Relaxed structures from a DFT study of these cases:
- an In dangling bond (backed by two P and one O) with Si in place of the In near the interface of Al2O3 on In-terminated InP(001)
- an In dangling bond (backed by two P and one O) near the interface of Al2O3 on In-terminated InP(001)

They can include metastable forms and reference structures, such as a clean host or a free molecule. Learned potentials proposed many of the starting structures, and made any amorphous part.

A periodic cell (Al58HIn55O98P48Si, charge +2), relaxed in HSE06:
261
Lattice="11.8136 0 0 0 11.8136 0 0.3338 0.4991 31.6408" pbc="T T T"
In 6.419 5.71 0.011
In 0.496 0.139 0.068
O 7.876 10.839 0.1
In 8.97 3.071 0.164
In 2.731 3.323 0.236
In 11.488 6.309 0.173
In 6.068 0.027 0.433
In 8.905 9.224 0.895
In 2.912 9.095 0.972
P 4.512 4.732 1.571
P 7.412 1.764 1.711
P 10.285 4.648 1.706
P 1.531 1.706 1.822
P 1.354 7.413 1.847
P 7.31 7.472 1.775
P 10.63 10.764 1.866
P 4.54 10.621 2.034
In 8.957 0.29 3.207
In 11.808 3.183 3.186
In 5.894 3.251 3.151
In 3.053 6.064 3.216
In 8.837 6.077 3.258
In 11.846 9.096 3.316
In 2.965 0.311 3.377
In 5.96 8.97 3.362
P 4.529 1.753 4.748
P 1.536 4.604 4.687
P 10.356 7.56 4.724
P 7.488 10.548 4.688
P 10.361 1.755 4.759
P 7.379 4.616 4.751
P 4.416 7.561 4.793
P 1.545 10.54 4.799
In 5.983 0.195 6.165
In 11.831 0.224 6.188
In 2.991 3.162 6.204
In 8.874 3.176 6.236
In 0.066 6.096 6.161
In 5.936 6.096 6.225
In 8.913 9.063 6.19
In 2.991 9.069 6.271
P 1.52 1.675 7.686
P 7.421 1.658 7.71
P 4.46 4.621 7.706
P 10.399 4.644 7.69
P 1.506 7.562 7.709
P 7.428 7.593 7.683
P 10.379 10.534 7.684
P 4.504 10.552 7.701
In 2.99 0.196 9.146
In 8.925 6.13 9.136
In 11.835 9.049 9.148
In 8.899 0.172 9.156
In 5.931 3.137 9.154
In 11.861 3.146 9.151
In 2.994 6.088 9.161
In 5.954 9.05 9.16
P 10.392 1.644 10.634
P 7.439 4.637 10.601
P 1.503 10.52 10.633
P 4.451 1.669 10.659
P 1.521 4.623 10.666
P 4.493 7.541 10.65
P 10.381 7.584 10.681
P 7.436 10.5 10.669
In 8.916 3.159 12.031
In 2.966 9.005 12.047
In 2.974 3.135 12.128
In 6.002 6.086 12.109
In 11.876 6.107 12.125
In 5.945 11.997 12.079
In 11.833 11.965 12.116
In 8.888 9.024 12.158
P 7.451 1.699 13.523
P 4.456 10.464 13.501
P 1.446 1.677 13.603
P 4.544 4.582 13.601
P 10.38 4.596 13.575
P 1.525 7.589 13.644
P 7.465 7.502 13.704
P 10.335 10.517 13.667
In 2.951 11.926 14.896
In 3.075 6.086 14.997
In 5.947 9.085 15.01
In 8.867 0.28 15.053
In 5.986 3.067 15.055
In 11.713 3.083 15.1
In 8.992 5.993 15.141
In 11.745 8.955 15.12
P 4.589 1.382 16.381
P 1.654 4.477 16.386
P 1.386 10.623 16.432
P 4.598 7.509 16.541
P 7.332 10.66 16.492
P 10.49 7.345 16.739
P 10.318 1.636 16.77
P 7.563 4.399 16.786
In 2.889 8.988 17.612
Si 8.624 2.601 17.736
In 3.068 2.829 17.672
In 8.907 9.07 17.653
In 6.37 6.398 18.034
In 0.592 5.89 18.107
In 5.79 11.883 18.264
O 1.378 7.776 18.417
O 7.343 8.084 18.654
In 1.099 11.728 18.724
O 1.533 1.953 18.825
O 8.043 1.833 18.995
O 4.423 3.346 19.127
O 2.718 10.362 19.226
O 8.571 10.295 19.384
O 4.351 0.691 19.732
O 3.381 6.029 19.665
O 0.614 4.662 19.843
O 5.58 10.206 19.774
Al 0.837 8.379 19.939
Al 7.122 9.308 19.941
Al 4.566 4.834 20.008
O 6.061 5.815 19.999
O 11.149 9.276 19.951
Al 1.092 2.953 20.217
O 11.633 11.693 20.303
Al 10.046 10.739 20.367
Al 3.98 10.872 20.374
Al 4.423 2.263 20.717
O 11.751 7.101 20.824
Al 8.009 1.548 20.926
O 6.303 2.242 20.995
O 11.389 2.521 20.981
O 2.255 8.381 21.019
Al 3.08 6.845 21.145
O 2.571 2.987 21.192
O 9.524 0.54 21.264
Al 0.415 5.539 21.382
O 7.093 8.276 21.409
O 4.742 4.004 21.576
Al 6.165 6.733 21.564
Al 10.778 8.454 21.638
O 8.546 3.157 21.659
O 9.44 9.707 21.713
Al 11.361 0.868 21.872
O 3.173 10.679 21.993
O 7.305 12.002 22.044
Al 10.256 3.313 22.135
Al 6.679 3.709 22.091
O 2.079 5.665 22.076
O 4.511 6.943 22.139
O 4.295 1.172 22.279
O 10.869 4.965 22.366
O 1.245 0.956 22.56
Al 3.02 4.101 22.585
O 6.884 5.463 22.559
O 0.279 9.163 22.632
Al 2.106 9.302 22.583
O 9.724 7.454 22.661
Al 5.96 1.053 22.795
Al 8.326 8.643 22.753
Al 2.856 0.368 22.996
Al 8.914 11.517 22.986
O 10.794 11.515 23.225
O 10.962 2.31 23.407
O 6.484 2.662 23.498
O 1.557 3.771 23.744
Al 10.171 6.075 23.66
O 2.805 8.115 23.732
O 4.097 4.778 23.852
O 8.427 10.037 23.916
Al 1.033 2.074 23.977
Al 3.751 6.586 23.995
Al 11.745 10.293 24
O 8.784 1.151 24.098
O 7.509 7.738 24.063
O 1.755 10.359 24.209
Al 7.164 6.035 24.267
O 8.87 5.224 24.443
O 6.132 0.434 24.544
O 2.784 1.29 24.523
O 11.659 6.403 24.573
Al 7.289 1.759 24.769
Al 1.117 5.141 24.872
O 5.245 6.848 24.884
Al 10.235 1.654 25.088
Al 2.349 8.983 25.22
Al 8.101 8.986 25.344
O 12.027 1.438 25.397
Al 4.97 4.61 25.392
O 6.718 4.764 25.404
O 2.558 5.984 25.37
O 10.947 9.599 25.398
O 6.301 9.591 25.617
O 9.395 7.618 25.754
O 10.166 3.346 25.946
Al 8.461 4.149 25.9
Al 11.31 7.806 25.884
Al 6.037 11.277 26.049
Al 3.653 1.443 26.075
O 4.559 3.009 26.118
Al 5.359 8.181 26.083
O 7.78 2.514 26.213
O 3.676 8.771 26.326
O 0.991 4.31 26.439
O 1.196 8.344 26.355
O 9.677 0.489 26.46
O 4.529 11.856 26.715
O 8.554 9.75 26.92
Al 10.224 10.552 26.894
Al 0.704 1.003 26.999
O 4.449 5.355 27.014
Al 11.362 3.621 27.236
Al 2.575 5.109 27.151
O 11.057 6.563 27.192
Al 9.291 6.669 27.241
O 6.545 7.468 27.244
O 12.011 11.204 27.236
O 2.344 1.466 27.298
O 8.616 5.069 27.433
O 6.89 12.118 27.395
Al 8.384 1.31 27.579
Al 2.561 8.12 27.73
Al 4.772 3.672 27.886
O 11.486 2.022 28.029
O 1.892 6.461 28.094
Al 5.529 6.347 28.267
Al 7.647 8.878 28.28
O 3.031 3.816 28.359
O 10.794 9.44 28.411
O 4.138 7.588 28.495
Al 5.36 12.204 28.535
O 4.844 2.1 28.606
O 6.13 4.646 28.621
Al 12.056 6.161 28.555
O 8.536 2.701 28.727
O 8.823 7.491 28.67
O 6.089 9.694 28.653
O 11.652 4.455 28.81
O 1.974 9.559 28.827
Al 0.38 10.395 28.769
Al 3.028 1.948 28.938
Al 7.853 4.271 28.908
O 9.186 12.146 29.016
O 3.667 11.968 29.32
Al 10.626 1.254 29.413
Al 5.146 8.568 29.566
Al 10.005 8.417 29.681
O 11.462 7.13 29.815
O 8.48 9.566 29.768
O 6.06 7.088 29.941
O 11.76 11.739 29.894
Al 3.002 10.526 29.95
Al 8.021 11.228 29.984
O 6.429 12.063 30.017
O 1.697 2.166 30.131
Al 0.537 3.513 30.175
O 8.08 4.828 30.625
O 10.868 2.518 30.714
O 4.132 9.382 30.697
H 4.228 3.051 30.833
O 1.255 4.746 31.206
O 10.357 8.444 31.435
O 2.094 10.852 31.411

A periodic cell (Al58HIn55O98P48Si, charge +1, net moment 1 μB), relaxed in HSE06:
261
Lattice="11.8136 0 0 0 11.8136 0 0.3338 0.4991 31.6408" pbc="T T T"
In 6.425 5.712 0.011
In 0.51 0.133 0.07
O 7.879 10.822 0.098
In 8.978 3.066 0.158
In 2.739 3.321 0.24
In 11.477 6.319 0.174
In 6.075 0.021 0.433
In 8.917 9.225 0.913
In 2.93 9.092 0.98
P 4.515 4.741 1.576
P 7.417 1.765 1.71
P 10.287 4.651 1.707
P 1.536 1.709 1.828
P 1.354 7.419 1.848
P 7.314 7.476 1.783
P 10.638 10.77 1.873
P 4.547 10.628 2.043
In 8.965 0.3 3.218
In 11.818 3.194 3.195
In 5.9 3.26 3.156
In 3.056 6.074 3.225
In 8.844 6.085 3.268
In 0.043 9.107 3.328
In 2.972 0.323 3.388
In 5.97 8.982 3.375
P 1.538 4.621 4.7
P 10.359 7.576 4.732
P 7.494 10.565 4.7
P 4.534 1.77 4.757
P 10.366 1.771 4.766
P 7.38 4.629 4.758
P 4.418 7.578 4.799
P 1.549 10.557 4.809
In 5.992 0.218 6.185
In 11.839 0.246 6.207
In 2.999 3.185 6.222
In 8.88 3.194 6.249
In 0.07 6.12 6.181
In 5.94 6.116 6.24
In 8.921 9.082 6.21
In 3 9.092 6.286
P 1.524 1.702 7.699
P 7.427 1.686 7.726
P 4.464 4.648 7.723
P 10.396 4.668 7.699
P 1.511 7.594 7.721
P 7.428 7.617 7.695
P 4.507 10.579 7.712
P 10.383 10.561 7.698
In 3 0.229 9.171
In 8.91 0.205 9.183
In 5.943 3.171 9.183
In 11.865 3.18 9.171
In 2.998 6.124 9.185
In 8.922 6.152 9.16
In 5.961 9.082 9.182
In 11.845 9.084 9.175
P 7.438 4.672 10.636
P 4.458 1.708 10.676
P 10.396 1.689 10.654
P 1.515 4.666 10.675
P 4.496 7.58 10.666
P 10.39 7.604 10.683
P 7.442 10.535 10.682
P 1.502 10.572 10.654
In 5.968 0.235 12.108
In 2.982 3.193 12.143
In 8.926 3.199 12.08
In 2.964 9.048 12.067
In 11.845 0.218 12.16
In 5.99 6.125 12.156
In 11.869 6.136 12.165
In 8.903 9.049 12.164
P 4.455 10.519 13.501
P 7.457 1.75 13.562
P 1.454 1.772 13.638
P 4.513 4.631 13.633
P 10.387 4.628 13.632
P 7.497 7.53 13.708
P 1.526 7.63 13.651
P 10.347 10.547 13.654
In 2.996 12.032 14.903
In 5.968 9.126 14.982
In 8.884 0.29 15.061
In 5.984 3.137 15.102
In 3.014 6.103 15.058
In 11.769 9.018 15.135
In 11.795 3.216 15.209
In 8.995 6.02 15.222
P 4.593 1.472 16.432
P 1.398 10.733 16.401
P 4.638 7.53 16.482
P 7.278 10.739 16.471
P 1.549 4.703 16.597
P 10.27 1.702 16.756
P 7.562 4.384 16.796
P 10.501 7.438 16.763
In 2.979 9.09 17.465
In 8.827 9.105 17.554
In 3.02 2.943 17.653
In 6.389 6.37 17.999
Si 8.735 2.749 18.127
In 0.308 0.44 18.203
O 1.484 7.957 18.364
In 5.927 12.073 18.361
In 0.503 6.165 18.479
O 7.312 8.089 18.604
O 1.477 2.041 18.772
O 7.88 1.628 18.989
O 4.401 3.324 19.14
O 2.669 10.14 19.302
O 8.598 10.264 19.341
O 4.31 0.666 19.728
O 3.32 5.979 19.682
Al 1.289 9.002 19.752
O 5.61 10.242 19.771
O 0.641 4.594 19.913
Al 7.125 9.292 19.911
Al 4.543 4.818 20.007
O 6.025 5.812 19.974
O 11.39 9.34 19.976
O 11.527 11.778 20.108
Al 1.091 2.922 20.241
Al 10.081 10.657 20.324
Al 3.952 10.835 20.326
O 11.706 6.947 20.618
Al 4.373 2.229 20.717
Al 7.97 1.476 20.938
O 6.265 2.193 21.015
O 11.372 2.472 20.989
O 2.239 8.332 21.097
O 2.571 2.93 21.216
Al 3.034 6.802 21.156
O 9.491 0.467 21.286
Al 0.397 5.499 21.404
O 7.108 8.233 21.372
Al 6.153 6.713 21.543
Al 10.928 8.335 21.489
O 8.528 3.094 21.646
O 4.731 3.983 21.577
O 9.519 9.538 21.582
Al 11.343 0.809 21.8
O 3.156 10.648 21.982
Al 10.24 3.263 22.138
Al 6.647 3.676 22.084
O 2.061 5.636 22.133
O 4.494 6.894 22.133
O 7.281 11.968 22.074
O 4.272 1.155 22.295
O 10.879 4.894 22.407
O 1.215 0.907 22.534
O 6.876 5.431 22.537
Al 3.015 4.064 22.595
O 9.821 7.384 22.616
Al 2.121 9.255 22.627
Al 8.426 8.561 22.669
O 0.302 9.055 22.657
Al 5.933 1.033 22.799
Al 8.914 11.511 22.98
Al 2.834 12.147 22.971
O 10.803 11.445 23.159
O 10.94 2.277 23.428
O 6.478 2.64 23.505
Al 10.188 6.033 23.659
O 1.561 3.715 23.758
O 2.844 8.093 23.776
O 8.488 9.979 23.832
O 4.103 4.739 23.859
Al 0.998 2.025 23.954
Al 3.768 6.551 23.98
O 7.561 7.697 24.006
Al 11.727 10.215 23.962
O 8.784 1.107 24.121
Al 7.171 6.006 24.241
O 1.74 10.316 24.22
O 8.873 5.19 24.44
O 2.762 1.232 24.516
O 6.122 0.414 24.555
O 11.669 6.358 24.593
Al 7.285 1.732 24.768
Al 1.128 5.097 24.867
O 5.268 6.831 24.861
Al 10.23 1.64 25.103
Al 2.356 8.962 25.243
Al 8.129 8.956 25.277
O 12.017 1.408 25.399
Al 4.976 4.567 25.39
O 6.72 4.743 25.396
O 2.567 5.941 25.375
O 10.951 9.567 25.398
O 6.319 9.565 25.576
O 9.404 7.585 25.738
Al 8.456 4.13 25.898
Al 11.321 7.767 25.875
O 10.161 3.324 25.967
Al 6.044 11.245 26.048
Al 3.648 1.402 26.055
O 4.559 2.971 26.119
Al 5.369 8.163 26.054
O 7.78 2.49 26.211
O 0.993 4.281 26.445
O 1.202 8.314 26.373
O 3.688 8.744 26.351
O 9.681 0.468 26.477
O 4.534 11.825 26.716
O 8.554 9.724 26.876
Al 10.229 10.523 26.879
Al 0.707 0.975 26.993
O 4.455 5.326 27.01
Al 2.575 5.083 27.143
Al 11.368 3.596 27.242
O 11.055 6.542 27.199
Al 9.29 6.65 27.23
O 6.527 7.454 27.242
O 12.018 11.177 27.238
O 2.348 1.436 27.292
O 8.604 5.055 27.432
O 6.896 12.09 27.398
Al 8.383 1.294 27.584
Al 2.563 8.086 27.743
Al 4.772 3.645 27.886
O 11.498 1.997 28.036
O 1.891 6.427 28.101
Al 7.633 8.868 28.241
Al 5.52 6.329 28.266
O 3.032 3.788 28.356
O 10.784 9.429 28.41
O 4.125 7.549 28.529
Al 5.358 12.172 28.529
O 4.848 2.074 28.613
O 6.12 4.63 28.633
Al 12.052 6.139 28.561
O 6.065 9.684 28.618
O 8.517 2.689 28.73
O 8.813 7.482 28.65
O 11.65 4.433 28.817
O 1.97 9.529 28.843
Al 0.378 10.37 28.77
Al 3.03 1.92 28.928
Al 7.846 4.262 28.908
O 9.187 12.143 29.033
O 3.662 11.943 29.314
Al 10.641 1.228 29.418
Al 5.148 8.555 29.56
Al 9.983 8.408 29.668
O 8.456 9.555 29.737
O 11.45 7.114 29.816
O 6.077 7.086 29.937
O 11.77 11.714 29.901
Al 3.001 10.504 29.955
Al 8.021 11.216 29.982
O 6.423 12.036 30.019
O 1.707 2.145 30.134
Al 0.547 3.495 30.177
O 8.085 4.825 30.625
O 10.877 2.499 30.718
O 4.145 9.372 30.701
H 4.246 3.051 30.849
O 1.261 4.729 31.207
O 10.342 8.448 31.422
O 2.105 10.843 31.42

A periodic cell (Al58HIn55O98P48Si), relaxed in HSE06:
261
Lattice="11.8136 0 0 0 11.8136 0 0.3338 0.4991 31.6408" pbc="T T T"
In 6.427 5.714 0.012
In 0.511 0.132 0.073
O 7.873 10.818 0.099
In 8.977 3.064 0.154
In 2.743 3.321 0.24
In 11.48 6.316 0.173
In 6.073 0.023 0.433
In 8.917 9.224 0.91
In 2.93 9.091 0.981
P 4.516 4.744 1.573
P 7.416 1.767 1.707
P 10.286 4.65 1.703
P 1.537 1.71 1.827
P 1.354 7.419 1.846
P 7.314 7.477 1.781
P 10.636 10.771 1.869
P 4.546 10.63 2.042
In 8.964 0.301 3.217
In 11.816 3.194 3.195
In 5.899 3.262 3.156
In 3.055 6.075 3.227
In 8.844 6.086 3.268
In 0.042 9.108 3.328
In 2.972 0.324 3.391
In 5.971 8.984 3.376
P 1.537 4.622 4.695
P 10.358 7.578 4.727
P 7.494 10.567 4.696
P 4.533 1.773 4.753
P 10.364 1.772 4.761
P 7.378 4.633 4.753
P 4.417 7.58 4.794
P 1.547 10.559 4.804
In 5.992 0.222 6.186
In 11.838 0.248 6.209
In 2.998 3.187 6.226
In 8.877 3.196 6.247
In 0.067 6.121 6.182
In 5.938 6.119 6.242
In 8.92 9.084 6.213
In 2.998 9.094 6.285
P 1.522 1.705 7.693
P 7.426 1.692 7.718
P 4.461 4.652 7.718
P 10.391 4.669 7.689
P 1.507 7.597 7.712
P 7.425 7.621 7.69
P 4.504 10.583 7.701
P 10.381 10.565 7.693
In 3 0.232 9.173
In 8.91 0.213 9.186
In 5.942 3.176 9.187
In 11.858 3.182 9.172
In 2.992 6.128 9.187
In 8.916 6.15 9.162
In 5.957 9.09 9.183
In 11.842 9.085 9.177
P 7.436 4.674 10.634
P 1.5 10.575 10.643
P 4.456 1.712 10.666
P 10.394 1.693 10.652
P 1.504 4.671 10.663
P 4.49 7.589 10.652
P 10.386 7.602 10.669
P 7.436 10.55 10.669
In 5.973 0.254 12.119
In 2.972 3.196 12.137
In 8.922 3.2 12.095
In 2.961 9.054 12.069
In 8.898 9.056 12.149
In 11.848 0.219 12.167
In 5.98 6.134 12.156
In 11.854 6.13 12.172
P 4.453 10.531 13.488
P 1.459 1.775 13.631
P 7.449 1.761 13.572
P 4.493 4.639 13.608
P 10.381 4.631 13.637
P 1.517 7.631 13.636
P 10.34 10.546 13.629
P 7.491 7.551 13.678
In 3.009 12.047 14.913
In 5.962 9.134 14.974
In 8.911 0.307 15.071
In 6.003 3.209 15.117
In 3.006 6.107 15.052
In 11.767 9.031 15.121
In 11.764 3.179 15.226
In 8.936 6.005 15.22
P 4.621 1.491 16.422
P 1.394 10.742 16.391
P 4.621 7.543 16.466
P 7.276 10.746 16.452
P 1.543 4.691 16.583
P 10.489 7.44 16.728
P 10.233 1.717 16.751
P 7.557 4.424 16.774
In 2.966 9.097 17.442
In 8.811 9.1 17.529
In 3.022 2.933 17.644
In 6.396 6.361 17.954
In 0.243 0.484 18.144
In 5.994 0.316 18.376
Si 8.839 2.811 18.447
O 1.482 7.947 18.359
In 0.477 6.162 18.451
O 7.299 8.085 18.587
O 1.478 2.03 18.766
O 7.851 1.55 19.045
O 4.401 3.312 19.143
O 2.69 10.122 19.298
O 8.609 10.236 19.337
O 4.328 0.664 19.731
O 3.322 5.966 19.678
Al 1.305 8.999 19.741
O 5.627 10.24 19.787
O 0.643 4.588 19.9
Al 7.125 9.278 19.898
Al 4.553 4.813 19.993
O 6.026 5.815 19.958
O 11.413 9.338 19.996
O 11.51 11.781 20.074
Al 1.091 2.916 20.228
Al 10.085 10.639 20.31
Al 3.972 10.83 20.311
O 11.694 6.936 20.618
Al 4.365 2.223 20.716
Al 7.96 1.448 20.955
O 11.386 2.46 21.008
O 6.253 2.178 21.058
Al 3.036 6.791 21.146
O 2.236 8.319 21.097
O 2.567 2.923 21.214
O 9.494 0.451 21.303
Al 0.395 5.488 21.389
O 7.12 8.221 21.368
Al 6.156 6.703 21.524
Al 10.939 8.328 21.492
O 4.728 3.987 21.574
O 9.531 9.532 21.587
O 8.516 3.067 21.692
Al 11.349 0.782 21.768
O 3.159 10.642 21.976
Al 10.238 3.249 22.139
Al 6.65 3.669 22.097
O 2.059 5.63 22.131
O 4.496 6.889 22.129
O 7.281 11.962 22.104
O 4.26 1.158 22.307
O 10.881 4.883 22.401
O 1.21 0.894 22.535
O 6.877 5.429 22.537
Al 3.02 4.059 22.583
O 9.826 7.379 22.624
Al 2.128 9.249 22.619
Al 8.431 8.556 22.664
O 0.309 9.042 22.672
Al 5.926 1.047 22.795
Al 8.923 11.507 22.986
Al 2.83 12.137 22.97
O 10.814 11.446 23.168
O 10.937 2.297 23.455
O 6.465 2.649 23.53
Al 10.196 6.018 23.649
O 1.57 3.706 23.759
O 2.852 8.09 23.775
O 8.499 9.973 23.836
Al 0.985 2.022 23.946
O 4.104 4.735 23.857
Al 3.776 6.548 23.963
O 7.564 7.697 24.012
Al 11.735 10.212 23.963
O 8.787 1.096 24.138
Al 7.177 6.006 24.235
O 1.748 10.314 24.223
O 8.877 5.191 24.445
O 2.757 1.218 24.522
O 6.114 0.419 24.564
O 11.669 6.349 24.595
Al 7.285 1.728 24.771
Al 1.134 5.09 24.859
O 5.267 6.83 24.859
Al 10.233 1.643 25.105
Al 2.361 8.957 25.239
Al 8.135 8.955 25.276
O 12.02 1.411 25.406
Al 4.979 4.565 25.385
O 6.723 4.75 25.401
O 2.57 5.937 25.374
O 10.958 9.566 25.402
O 6.322 9.567 25.581
O 9.407 7.589 25.746
Al 8.456 4.131 25.9
Al 11.323 7.762 25.869
O 10.158 3.323 25.983
Al 5.372 8.161 26.047
Al 6.046 11.247 26.05
Al 3.649 1.399 26.051
O 4.558 2.971 26.122
O 7.778 2.491 26.217
O 0.995 4.28 26.444
O 1.206 8.31 26.372
O 3.692 8.743 26.352
O 9.688 0.47 26.49
O 4.538 11.827 26.727
O 8.557 9.726 26.878
Al 10.234 10.522 26.877
Al 0.713 0.975 26.994
O 4.458 5.327 27.009
Al 2.577 5.085 27.136
Al 11.375 3.594 27.243
O 11.057 6.541 27.201
Al 9.293 6.649 27.232
O 6.525 7.457 27.244
O 12.025 11.176 27.241
O 2.354 1.435 27.296
O 8.602 5.057 27.435
O 6.9 12.089 27.404
Al 8.385 1.297 27.586
Al 2.566 8.085 27.74
Al 4.772 3.646 27.884
O 11.508 1.997 28.042
O 1.894 6.426 28.101
Al 7.635 8.868 28.24
Al 5.518 6.329 28.264
O 3.032 3.791 28.357
O 10.787 9.429 28.413
O 4.124 7.549 28.533
Al 5.359 12.177 28.529
O 4.85 2.079 28.619
O 6.119 4.631 28.636
Al 12.056 6.138 28.559
O 6.071 9.684 28.626
O 8.513 2.691 28.737
O 8.814 7.482 28.652
O 11.653 4.433 28.819
O 1.974 9.529 28.844
Al 0.382 10.37 28.77
Al 3.033 1.923 28.928
Al 7.844 4.264 28.908
O 9.187 12.148 29.043
O 3.664 11.945 29.32
Al 10.646 1.226 29.419
Al 5.15 8.554 29.561
Al 9.986 8.408 29.668
O 8.46 9.556 29.738
O 11.454 7.112 29.815
O 6.078 7.085 29.938
O 11.773 11.711 29.904
Al 3.004 10.505 29.956
Al 8.018 11.215 29.982
O 6.422 12.039 30.021
O 1.71 2.145 30.135
Al 0.55 3.493 30.176
O 8.085 4.828 30.625
O 10.88 2.498 30.718
O 4.147 9.372 30.702
H 4.247 3.045 30.85
O 1.265 4.728 31.206
O 10.345 8.447 31.422
O 2.107 10.842 31.421
